Simulation summary

When the decomposition of surface-bound CH3N(CH3)NH to surface-bound CH3N(CH2)NH and hydrogen adatom on Pt(111) is calculated with harmonic transition-state theory on r2SCAN+rVV10//rev-vdW-DF2 (remark: the same calculation in rev-vdW-DF2 missed its lab check on barriers; the barrier may be too low, as DFT didn't follow the whole path), the base-10 logarithm of the forward reaction rate constant in s⁻¹ at 200 °C is 3.5, the base-10 logarithm of the forward reaction rate constant in s⁻¹ at 300 °C is 5.5, the base-10 logarithm of the forward reaction rate constant in s⁻¹ at 400 °C is 6.9 and the base-10 logarithm of the per-site reverse rate constant in s⁻¹ at 300 °C and unit coverages is 3.5.
When the transition state of the gas-phase ligand exchange MoOCl4 + Al(N(CH3)2)3 → MoO(N(CH3)2)Cl3 + Al(N(CH3)2)2Cl (singlet path) is calculated with ωB97X-V, the length of the Mo-Cl bond being cleaved is 2.63 Å, the order of the breaking molybdenum-chlorine bond from Mayer analysis is 0.60, the length of the Al-N bond being cleaved is 2.01 Å, the order of the breaking aluminum-nitrogen bond from Mayer analysis is 0.53, the Mo···N separation in the nascent bond is 2.21 Å and the Mayer bond order of the incipient Mo···N bond is 0.61.
When thermal atomic layer deposition of Ni on Ni(111) using Ni(CH2CHCH2)2, O2 and NH3, pulsed in that order (doses: 10 Pa for 2 s then 100 Pa for 10 s then 100 Pa for 10 s, with 5 s purges) is calculated with a mean-field microkinetic model on rev-vdW-DF2 (worse than guessing on published processes) (remark: this model missed its lab check; may miss an oxide, with no Hubbard U; the model has no sink for the precursor's carbon, so any that stays limits growth; saturation is unsure, as dense layers rebuild the surface; rests on which adsorbates are assumed to crowd each other; the precursor may go on decomposing, so the real window may end far lower; the film may be impure; by-products leave only because the model's crowding weakens their binding), the minimum ALD-window substrate temperature (50–400 °C scanned) is 150 °C.
We ran RPBE//rev-vdW-DF2 on CH3OH(ads) → CH2OH(ads) + H(ads) on acetylacetonate-covered Ru(0001) (2.5 ligands/nm²) (1.59 nm² cell, acac: acetylacetonate) (remark: the barrier may be too high, as the path starts above the reactants' lowest state; the clean surface's cell may differ in width) and found that its TS energy shift, covered minus clean surface, gas-referenced is -0.11 eV.
When a pair made of a Sr dopant on a Zr site and an O vacancy defect in monoclinic ZrO2 (charge +1, spin 1/2, on the O site with 3 Zr at a mean 2.09 Å, about C1 symmetry, nucleus: Zr with 7 O at 2.03 to 2.26 Å, 2.17 Å from the atom with the most spin) is calculated with r2SCAN on HSE06 geometries (remark: this charge is never the stable one), the ⁹¹Zr nuclear quadrupole coupling constant (NQCC) is 14.5 MHz and the spin-up minus spin-down electron count in the atom's Voronoi cell is -0.007 electrons.
We ran HSE06 hybrid DFT on C on O's site next to a vacancy of O in HfO2 (Pca21) (charge +3, spin 1/2, on the O site with 3 Hf at a mean 2.10 Å and the O site with 4 Hf at a mean 2.18 Å, about C1 symmetry, nucleus: O with 1 C at 1.40 Å and 3 Hf at 2.07 to 2.61 Å, 1.4 Å from the atom with the most spin) (remark: the electron may be partly the host's own) and found that its atomic p spin population ρp (PAW sphere) is 0.076 electrons.
When an O atom (neighbours Ga at 1.92 Å (which has 4 O), Ga at 1.94 Å (4 O), Ga at 2.02 Å (4 O), Zn at 2.05 Å (4 O); 3.96 Å from the defect) at an O vacancy (charge +2; the missing O was bonded to 2 Ga and 1 Zn; nearest metals Ga at 2.0 Å, Ga at 2.1 Å, Zn at 2.5 Å, Ga at 3.3 Å and Ga at 3.4 Å) in amorphous Ga-Zn oxide (Ga:Zn = 1:1) (1 eV broadening, energy scale calibrated to ZnO's measured peak) is calculated with LAK with a full core hole on r2SCAN geometries (remark: not checked against measurements; a learned potential made the glass), the σ_peak of the O K-edge absorption (single peak) is 1.41 Mb.
We ran r2SCAN-D4/SMD//B3LYP-D4 on the aqueous cleavage of the In-O bond of In(OH)2(H2O)-OSn(OH)3 (a cluster model of an oxide of In, Ga, Zn or Sn, such as IGZO or ITO) by water (3 further explicit waters, in pure water, hydrolysis) (remark: this method missed its lab check; the metal has fewer neighbors than in many solids, so may react far more easily than its film; the metal may hold too few waters; ωB97M-V's barriers on metals are below measured ones; forms with a further bridge, which can be much lower, were left out) and found that its Gibbs energy of activation at 25 °C taken as the largest increase from the reactants or any preceding minimum is 46.5 kJ mol⁻¹ and its log10 of the pseudo-first-order Eyring rate constant per bond in s⁻¹ at 25 °C in pure water is 4.7.